First-principles data

Compound & Space group & Case & Functional & Remark & Result \\
\hline
4H-SiC & - & Be_C, 4H polytype, charge +1, spin 3/2, on the quasi-cubic site of C, about C3v symmetry, nucleus: C with 4 Si at 1.85 to 1.90 Å, 3.09 Å from the atom with the most spin, mean of 3 alike & HSE06 & this charge is never the stable one & isotropic ¹³C hyperfine coupling constant 7.15 MHz; axial component b of the carbon-13 hyperfine tensor (A∥ = a + 2b) 2.25 MHz; integrated spin magnetization in the atom's Voronoi volume 0.063 electrons; site-projected net spin of s character (PAW sphere) 0.004 electrons; spin-up minus spin-down p occupation in the atom's PAW sphere 0.034 electrons \\
C & Fd-3m & Au_C, charge -2, spin 1/2, about Cs symmetry, nucleus: C with 4 C at 1.52 to 1.55 Å, 2.32 Å from the atom with the most spin, mean of 2 alike & PBEsol on HSE06 geometries & - & isotropic ¹³C hyperfine coupling constant 32.5 MHz; axial component b of the carbon-13 hyperfine tensor (A∥ = a + 2b) 2.83 MHz; integrated spin magnetization in the atom's Voronoi volume 0.025 electrons \\